Simulation summary

| formula | theory | remark | bond length (mean) [Å] | formation energy E<sub>f</sub> [eV atom⁻¹] |
|---|---|---|---|---|
| amorphous Si62Ca26B12 oxynitride with 58% N | r²SCAN+rVV10 | a learned potential made the glass | 1.952 | -1.926 |
| a-Si<sub>0.71</sub>Ca<sub>0.19</sub>B<sub>0.1</sub>O<sub>0.377</sub>N<sub>0.922</sub> | r²SCAN+rVV10 | a learned potential made the glass | 1.901 | -1.650 |
| amorphous 74.2SiO<sub>2</sub>–15.1B<sub>2</sub>O<sub>3</sub>–10.7Na<sub>2</sub>O (mol%) | r²SCAN+rVV10 | a learned potential made the glass | 1.752 | -2.795 |
| amorphous 50.9B<sub>2</sub>O<sub>3</sub>–24.6K<sub>2</sub>O–24.6SiO<sub>2</sub> (mol%) | r²SCAN+rVV10 | a learned potential made the glass | 2.076 | -2.565 |
| amorphous 66SiO<sub>2</sub>–29.3MgO–4.7B<sub>2</sub>O<sub>3</sub> (mol%) | r²SCAN+rVV10 | a learned potential made the glass | 1.741 | -2.929 |
| amorphous Al70Ba24B6 oxynitride with 49% N | r²SCAN+rVV10 | a learned potential made the glass | 2.202 | -2.182 |